Calculated properties

* tetragonal Fe<sub>6</sub>GaGe in P4/mmm, Si<sub>Ge</sub> center, 1 out of 4: PBEsol+DMFT largest lasting moment of a d shell in the paramagnet 1.782 μB, largest instantaneous moment of a d shell 2.325 μB
* monoclinic Sr<sub>2</sub>NiGe<sub>2</sub> in C2/m, (010) surface, 8.6 Å thick: DFT-HSE06 density of states within about 0.2 eV of the Fermi level 0.399 states/eV per atom
* WMo8 in I4/mmm, (100) surface, 9.4 Å film: DFT-PBEsol density of states within about 0.2 eV of the Fermi level 1.000 states/eV per atom
* monoclinic CrSeI in P2<sub>1</sub>/m, 2D form, number of layers: 1: r2SCAN+rVV10 ionization potential 5.63 eV